Computed values

1. Sn4Mn4YCe2 (Immm): PET-OMat-S (machine-learned potential) lowest optical phonon frequency at Γ (imaginary shown as negative) 38.46 cm-1
2. MnTiTe4 (P-3m1): MGGAC magnetization M 0.5 μ_B/atom
3. C5H3BrN2O2 (P1), at 4 GPa: HSE06+D3 effective mass of electrons 1.55 m0
4. CoNi4 (I4/mmm): SevenNet-l3i5 (machine-learned potential) G_VRH 96.11 GPa, isotropic Young's modulus in the Voigt–Reuss–Hill (VRH) scheme 251.7 GPa, C11 384.5 GPa, C12 91.03 GPa, C13 181.3 GPa, C33 307.7 GPa
5. Pd7Zr2 (C2/m): EAM (force field) bulk modulus B_0 180 GPa
6. BiNaS2 (P4/mmm): GGA-PBEsol volume per atom 22 Å³ per atom
7. ordered GeSe0.25Te0.75 (Pm): r²SCAN E_f -0.1 eV/atom
8. Zn5RuSc (P4/mmm): vdW-DF2 computed E_g 0.0 eV